rhombohedral Sb3Se2 (R-3m, rhombohedral), I at the Se position, 1 in 14 by r²SCAN+D3(BJ) -> density of states N(E) averaged over approximately E_F ± 0.4 eV 0.452 states/eV per atom